Computed values

With DD-r2SCAN, we obtain for a B interstitial defect (B_i) in monoclinic hafnium oxide (space group P2_1/c, No. 14) (total spin moment of 0 μB in the +3 charge state and 1 μB in the +2 charge state, with a metastable structure in the +2 charge state) (remark: one charge is never the lowest (negative U); the host also self-traps holes; such values missed their lab check) a vertical emission energy if radiative (hole capture at charge +2) of 4.28 eV.